compound & space group & theory & largest screened d-shell local moment in the paramagnetic phase [Bohr magnetons] & largest instantaneous d-electron local moment [Bohr magnetons] & quasiparticle mass enhancement \\
\hline
TaW$_2$Mo$_2$ & I4/mmm, no. 139 & PBEsol+DMFT & 0.027 & 1.734 & 1.034 \\
Pd4S & P-421c & PBEsol+DMFT & 0.031 & 0.713 & 1.091 \\